Al(111) (clean surface), surface Al atom (bonded to 9 Al, and to O of the adsorbate; level with the adsorbate-free surface's top heavy atom) beside reacted W(CO)6 (split into C6O5W (on Al) and O (on Al)), adsorbate coverage of 0.91 per nm² | r2SCAN on r2SCAN+rVV10 geometries (remark: other products may be lower) | net Bader charge of the aluminum atom in the ground state: 0.70 e | q_Bader(Al) with the core hole (hole charge included): -0.54 e
an O vacancy with 2 N in place of 2 O beside it near the interface of orthorhombic HfO2(100) on amorphous SiO2, 0.3 Å into the orthorhombic HfO2 from interface 1 | r2SCAN (remark: one site in one model; the defect moves or rebonds away from this site; includes a wider rearrangement of the stack; not checked against measurements) | passivation reaction energy (negative if exothermic) exchanging atoms with N2 molecules and O2 molecules (Fermi level at mid-gap of orthorhombic HfO2): 5.00 eV
α-In2Se3-type monolayer of In2SeTe2 (Te-In-Se-In-Te from the bottom), sixfold-coordinated metals with the central anion layer centred (AbCaB stacking), FE lattice constants | LDA (remark: not checked against measurements; the gap closes away from the polar form, so it's sensitive to the k-mesh) | total energy referenced to the polar state: 265.99 meV per 5-atom cell
dissociation of adsorbed Al(CH3)2Cl into adsorbed Al(CH3)2 and Cl on CO-precovered Al/Ni-terminated NiAl(110) (8.5 CO/nm²), supercell area of 0.94 nm² | harmonic transition-state theory on r2SCAN+rVV10//rev-vdW-DF2 (remark: the same calculation in rev-vdW-DF2 missed its lab check on clean surfaces' barriers; the saddle has no imaginary mode on a rigid slab; any barrier to entering the layer is left out; may be too fast, as any rise to the separated fragments isn't counted) | log10 of the probability of reaction per impinging gas molecule at 300 °C, provided the layer does not block it: -4.1
β-Si3N4(0001) (NH2: 6.0/nm², NH: 6.0/nm²), reaction N-H* + ZnMe2 → N-ZnMe* + CH4 (first ligand exchange), cell area 1.50 nm² | r2SCAN+rVV10 | saddle-point distance R(H···C) of the bond formed in the reaction: 1.44 Å | saddle-point distance R(Zn···N) of the bond formed in the reaction: 2.18 Å | TS bond length of the scissile N-H bond: 1.34 Å | TS bond length of the scissile Zn-C bond: 2.25 Å | lower bound on the magnitude of the TS imaginary frequency: 1387 cm^-1
the reaction SiH3CH3* → SiH2CH3* + H* on Co/Si-terminated CoSi(100) precovered with 2.6 acac per nm², 1.56 nm² cell, acac: acetylacetonate | optB88-vdW//rev-vdW-DF2 (remark: the same calculation in rev-vdW-DF2 missed its lab check on clean surfaces' barriers; any barrier to entering the layer is left out; the top lies below the separated reactants or products) | transition-state level on the energy profile, with the gas-phase reactant as zero: -0.33 eV
homogeneous gas reaction in which Mo(CH2CHCHCH2)2 oxidatively adds H2 to afford MoH2(CH2CHCHCH2)2 | ωB97M-V//ωB97X-D3(BJ) (remark: this method missed its lab check on activation energies; a lower saddle may exist) | enthalpy change from the isolated reactants to the transition state of step 2 of 2 on the S = 1 surface at 298 K: 14.2 kJ/mol
rock-salt PbSe (Fm-3m), Au_i center | HSE06 | nearest-neighbour distance dNN of Au (neighbour: Se), charge +1: 2.42 Å
polar orthorhombic (Pca21) ZrO2 with Ta on 6.25% of the cation sites and N on 3.12% of the anion sites, stress-free, one quasi-random Zr30Ta2O62N2 cell, uniform polarization reversal with oxygen crossing the cation planes, through Pbcm | r2SCAN+rVV10 (remark: this method missed its lab check; real films switch at far lower fields) | intrinsic coercive field from the maximum slope of the switching path, forward: 14.0 MV/cm | intrinsic coercive field for backward switching, from the steepest slope of the energy path: 13.6 MV/cm
Si2N2O (Cmc21), F on O's site, net spin 1 μB at charge 0 and 0 μB at charge -1, in a metastable form at charge -1 | DD-r2SCAN (remark: one charge is never the lowest (negative U); such values missed their lab check) | classical (Franck-Condon) emission energy for radiative electron capture at charge 0: 0.94 eV | vertical photoionization energy for electron emission from charge state -1: 3.92 eV | Eem^vert (h⁺ capture, initial q = -1): 4.12 eV | vertical optical ionization energy, hole to the valence band, initial charge state 0: 7.10 eV
H-doped Zn2SnO4 (P4122), 3.12% H_O, 1.5×10²¹ cm⁻³, q = 0 dopants repeated periodically, site bonded to 3 Zn and 1 Sn, r2SCAN lattice constants of the undoped host, site point group 1, spin-orbit omitted | r2SCAN (remark: not checked against measurements) | v_doped/v_undoped (band velocity at the Fermi surface, supercell folding corrected): 0.83 | retained spectral weight (unfolded band, Fermi surface): 78 % | H-projected weight of the band at EF: 1.1 % | replaced-atom character of the undoped band at the Fermi surface: 1.7 %
SiHCl3 on the Si-terminated (110) surface of Mo3Si precovered with 17.7 Mo/nm², supercell area of 1.35 nm² | RPBE//rev-vdW-DF2 (remark: the same calculation in rev-vdW-DF2 missed its lab check on clean surfaces; an adsorbed state may be short-lived; it may split as it lands) | E_ads (negative if bound): -0.31 eV | ΔΔE_ads vs. clean surface (positive = weaker binding): -0.51 eV
Ge on Si's site near the interface of SiO2 on Si0.75Ge0.25(110) strained to Si, 2.0 Å into the amorphous SiO2 from interface 1, at a site bonded to 4 O, Fermi level at the VBM of Si0.75Ge0.25, against Ge and Si | r2SCAN (remark: one site in one model; not checked against measurements) | E_f (q = 0): 3.55 eV
Ge_2Si≡Ge• centre near the interface of SiO2 on relaxed Si0.25Ge0.75(001), 0.5 Å into the Si0.25Ge0.75 from interface 2, total charge 0, reaction: Ge• + HCl → Ge-Cl + H | r2SCAN (remark: one path at one site in one model; a route with other bond changes is lower; not checked against measurements) | forward activation energy: 1.23 eV | activation energy of the reverse reaction: 0.06 eV
m-HfO2(-111) surface without adsorbates, gain peak (mostly the symmetric C-H stretch of CH3 bonded to N; the lower in wavenumber of 2 such) in the infrared difference spectrum (after less before, reacting groups only, field normal to the surface, 20 cm-1 line width) of the step SiMe2(NMe2)2 → SiMe2(NMe2)* + NMe2*, 1.3 nm² surface cell | r2SCAN+rVV10 (remark: such values missed their lab check in r2SCAN+rVV10; the product may have lower forms) | harmonic wavenumber: 2909 cm^-1
pristine (101) facet of anatase TiO2, C atom (bonded to H, O and 2 C) of intact adsorbed iPrOH, adsorbate coverage of 0.86 per nm² | r2SCAN ΔSCF on r2SCAN+rVV10 geometries (remark: not checked against measurements) | carbon 1s core-level binding-energy shift relative to carbon bonded to H, O and 2 carbon in gaseous 2-propanol: -0.15 eV | initial-state part of the C 1s shift (relative to C bonded to H, O and 2 C in gaseous iPrOH): 1.13 eV | final-state (screening) part of the C 1s shift (relative to C bonded to H, O and 2 C in gaseous iPrOH): -1.28 eV